hydroxylated m-HfO2(-111) with 2.3 terminal OH, 2.3 bridging OH and 2.3 H2O per nm², surface Hf atom (bonded to 6 O; 2.3 Å below the adsorbate-free surface's top heavy atom) beside intact adsorbed hexafluoroacetylacetone (enol), coverage = 0.76/nm2 by r²SCAN+rVV10 (remark: at best metastable, as a reacted form is lower; a bond of the surface opens) => shortest bond length Hf-O 1.97 Å, longest bond length Hf-O 2.24 Å
(101) face of alpha-cristobalite SiO2 with 2.4 O-bound trimethylsilyl groups and 2.4 OH groups per square nanometre, Hf atom (in a molecule with no bond to the surface; bonded to O and 11 C) of intact adsorbed Hf(MeCp)2Me(OMe), coverage = 0.61/nm2 by PBEsol ΔSCF on r²SCAN+rVV10 geometries (remark: not checked against measurements; one of several forms of this termination; less sure for a transition metal in a compound) => core-level Hf 4f7/2 binding-energy shift (relative to Hf bonded to O and 11 C in gaseous Hf(MeCp)2Me(OMe)) -0.76 eV